* m-hafnia, substitutional Ti on the Hf site paired with substitutional N on the O site, charge +2, spin 1/2, on the O site with 3 Hf at a mean 2.08 Å, about C1 symmetry, nucleus: Ti with 6 O at 1.92 to 2.26 Å and 1 N at 2.01 Å, part of the defect, 2.01 Å from the atom with the most spin: DD-PBE0 on HSE06 geometries (remark: transition-metal guests' couplings missed their lab check; the orbital term is left out, and may be large) ⁴⁷Ti anisotropic hyperfine coupling b (A∥ = a + 2b) -0.45 MHz
* HZO [Pc, No. 7], substitutional Ti on the Hf site paired with substitutional Al on the Hf site, polar orthorhombic phase, Hf and Zr in alternate (001) planes, charge -2, spin 1/2, about C1 symmetry, nucleus: Ti with 6 O at 1.98 to 2.19 Å, part of the defect and with the most spin: HSE (remark: transition-metal guests' couplings missed their lab check; the orbital term is left out, and may be large) ⁴⁷Ti anisotropic hyperfine coupling b (A∥ = a + 2b) 16.3 MHz